DFT results

Q: What does r²SCAN with semicore states give for a Ga atom (bonded to 4 O at 1.82 to 1.89 Å) in amorphous GaZnO_x (Ga/Zn = 5/1) (defect-free, quenched sample 6) (remark: such values missed their lab check; a learned potential made the glass; the sign means little, as η is near 1)?
A: The C_Q(⁷¹Ga) is -15.6 MHz.

Q: What does GGA-PBEsol give for the band of the antisymmetric Si-N stretch of NH bonded to two Si (one mode per cell) at the reacting site after the step N-H* + SiMe3(NMe2) → N-SiMe3* + HNMe2 on β-Si₃N₄(101̄0) with NH₂ and NH coverages of 4.5 and 4.5 nm⁻² (1.3 nm² cell) (remark: such values missed their lab check in r2SCAN+rVV10; the product may have lower forms)?
A: The harmonic normal-mode frequency is 933 cm^-1.

Task: estimate the HSE06 on r²SCAN geometries result for an H atom (neighbours Zn at 1.70 Å (which has 3 O), Zn at 1.89 Å (2 O); nearest O at 2.78 and 2.85 Å) at an O vacancy holding one H (charge -1; as H on metal; the missing O was bonded to 1 In and 3 Zn; nearest metals Zn at 1.5 Å, Zn at 1.9 Å, In at 2.2 Å, Zn at 2.7 Å and Zn at 2.9 Å) in amorphous InZnO_x (In/Zn = 1/3) (remark: such values missed their lab check, which had only other elements; a learned potential made the glass; it may ionize in a larger cell; metals trap two of the electrons, and in HSE06 such forms are almost never as stable as charge +1).
Answer: ²H quadrupolar coupling constant (C_Q) 0.055 MHz and EFG asymmetry parameter η 0.20

Q: What does RPBE give for Co_Ru at the Σ5(210)[001] STGB in RuAl (CsCl structure) (0.84 solute atoms per nm²) (remark: not checked against measurements; the functionals disagree on the sign)?
A: The E_seg (best site, relative to the matching site in bulk RuAl, negative if bound) is 0.04 eV.

Task: estimate the r²SCAN result for a Zn atom (with a share of the trapped electrons; neighbours O at 1.97 and 2.09 Å; nearest metal Ga at 2.42 Å; 1.5 Å from the defect) at an O vacancy with one H 3.4 Å away (charge -1; as H on metal; the missing O was bonded to 1 Ga and 3 Zn; the metals nearest to the vacant site are Zn at 1.5 Å, Ga at 1.6 Å, Zn at 2.8 Å, Zn at 3.3 Å and Zn at 3.4 Å) in a-InGaZnO (In:Ga:Zn = 1:1:2) (remark: a learned potential made the glass; metals trap two of the electrons, and in HSE06 such forms are almost never as stable as charge +1).
Answer: change in atomic-sphere s occupancy Δns (same atom, with the defect minus without) 0.13

Q: What does HSE06 on r²SCAN geometries give for an In atom (bonded to 5 O; 3.12 Å from the defect) at an O vacancy with one H 4.1 Å away (charge -1; as H on metal; the missing O was bonded to 2 In and 2 Zn; the metals nearest to the vacant site are Zn at 1.6 Å, In at 1.8 Å, In at 2.5 Å, In at 3.1 Å and Zn at 3.3 Å) in amorphous InZnO_x (In/Zn = 1/1) (remark: such values missed their lab check, which had only other elements; a learned potential made the glass; metals trap two of the electrons, and in HSE06 such forms are almost never as stable as charge +1)?
A: The ¹¹⁵In quadrupole coupling C_Q (eQV_zz/h) is 265 MHz.

Task: estimate the HSE result for silicon-site phosphorus neighboring silicon-site phosphorus in alpha-quartz SiO₂ (space group P3₂21) (net spin 1 μB at charge -1 and 0 μB at charge -2, in a metastable form at charge -1) (remark: one charge is never the lowest (negative U)).
Answer: configuration coordinate displacement ΔQ for the -1/-2 transition 8.81 amu^½ Å and largest single-atom relaxation between charge states -1 and -2 0.93 Å

Q: What does r²SCAN give for the 24 In atoms in a-InGaZnO (In:Ga:Zn = 2:3:1) (defect-free, quenched sample 7) (remark: not checked against measurements; a learned potential made the glass)?
A: The std dev of initial-state ΔBE(In 1s) over atomic sites is 0.28 eV, the min. In 1s ΔEB (initial state, vs. mean) is -0.36 eV and the highest initial-state In 1s core-level shift (CLS) with respect to the atoms' mean binding energy is 0.67 eV.

Q: What does PBEsol (partly with r²SCAN force constants) + T-matrix and Boltzmann transport give for a boron interstitial defect in diamond-cubic Ge (space group Fd3̄m) (charge -1, no free-carrier scattering, 1e20 defects/cm³) (remark: the same calculation in r2SCAN missed its lab check on dopants that give free carriers; rough, as its electronic state depends on the k-points; the host's gap nearly or wholly closes in this functional; sensitive to a small gap between the defect's levels)?
A: The κ_lat at room temperature with boundary scattering (L = 20 nm) is 5.13 W m-1 K-1, the κ_lat at room temperature with boundary scattering (L = 100 nm) is 8.64 W m-1 K-1 and the κ_lat at room temperature with boundary scattering (L = 1000 nm) is 13.5 W m-1 K-1.

Task: estimate the PBEsol (partly with r²SCAN force constants) + T-matrix result for aluminum-site titanium in zincblende AlSb (charge -1, 2 unpaired electrons) (remark: not checked against measurements; the defect's scattering is probably a little low; a charged defect's resonance can depend on the cell's size; leaves out scattering by the defect's spin or reorientation).
Answer: lowest frequency of resonant phonon scattering, identified from phase shifts, sharp or broad 1.7 THz

Task: estimate the HSE result for arsenic-site silicon neighboring arsenic-site silicon in zincblende GaAs (charge -1, spin 1/2, about C2v symmetry, nucleus: Ga with 1 Si at 2.41 Å and 3 As at 2.46 to 2.49 Å, 2.41 Å from the atom with the most spin, mean of 2 alike) (remark: probably depends on the cell's size).
Answer: ∫(ρ↑ − ρ↓) dV over the atom's Voronoi cell 0.042 electrons, PAW-sphere s spin population of the atom 0.004 electrons, atomic p spin population ρp (PAW sphere) 0.034 electrons and d-projected spin magnetization within the atom's PAW sphere 0.007 electrons

Q: What does RPBE ΔSCF on r²SCAN+rVV10 geometries give for a C atom (bonded to 3 H and N; one of 6 alike) of intact adsorbed HfCp(NMe2)3 on pristine Cu(100) (coverage 0.99 per nm²) (remark: not checked against measurements)?
A: The EB(C 1s) + Φ(adsorbate-free surface) − EB(C 1s, C bonded to 3 H and N in gas-phase HfCp(NMe2)3) is -0.56 eV.

Q: What does ωB97M-V/SMD//B3LYP-D4 give for the aqueous cleavage of the Sn-O bond of Sn(OH)3-OSn(OH)2CH3 (a cluster model of a tin-oxo resist) by HF2⁻ (3 further explicit waters, etchant at 1 mol/L, a path on which the metal first binds the new group) (remark: this method missed its lab check; includes the metal's uptake of water; the metal may hold too few waters; forms with a further bridge, which can be much lower, were left out)?
A: The electronic complexation energy (reactant complex minus separated reactants) is -122.6 kJ/mol, the electronic energy of transition state 1 (tin–fluorine bond formation) referenced to the infinitely separated reactants is -102.7 kJ/mol, the electronic energy of the 1st intermediate (target bond intact, non-water ligand added to the metal) minus the sum of the electronic energies of the isolated reactants is -153.4 kJ/mol, the electronic energy of the second transition state (formation of the Sn–F bond) with respect to the isolated reactants is -121.1 kJ/mol, the Eel(INT2) − Eel(separated reactants) with the bond intact and a new non-H2O ligand on the metal is -182.5 kJ/mol and the electronic energy of TS3 (Sn-O bond cleavage) relative to the separated reactants is -145.6 kJ/mol.

Q: What does PBEsol ΔSCF on r²SCAN+rVV10 geometries give for a C atom (in C3H7Cl2Si; bonded to 3 H and C) of reacted Si(nPr)Cl3 (split into C3H7Cl2Si (on Cu and O) and Cl (on Cu)) on bare Cu2O(111) (coverage 0.81 per nm²) (remark: not checked against measurements; another termination may be more stable; the surface is metastable, as it has a lower form; includes a rearrangement of the slab; other products may be lower)?
A: The core-level C 1s binding-energy shift (relative to C bonded to 3 H and C in gaseous Si(nPr)Cl3) is -1.18 eV.

Task: estimate the r²SCAN ΔSCF on r²SCAN+rVV10 geometries result for a Ga atom (bonded to 3 Cl, and to O of the surface) of intact adsorbed GaCl3 on Ru(0001) surface with a 1/4 ML p(2×2) oxygen adlayer in hcp hollow sites (coverage 0.99 per nm²) (remark: its lab check passed, but had no case like this; its calibration, in a metal, may not carry over; at best metastable, as a reacted form is lower).
Answer: Ga 2p3/2 core-level binding energy relative to EF (calibrated against one experimental peak) 1117.92 eV

Task: estimate the GGA-PBEsol result for the band of the C-C stretch of C bonded to three C and Ru (mixed with the antisymmetric deformation of CH3 bonded to C; one mode per cell) at the reacting site after the step Ru(dmbd)(CO)3 → Ru(dmbd)(CO)2* + CO* (dmbd = 2,3-dimethylbutadiene) on bare W(110) surface (1.1 nm² cell) (remark: not checked against measurements; the product may have lower forms).
Answer: integrated IR absorption intensity per cell, polarised along the surface normal 2.0 km/mol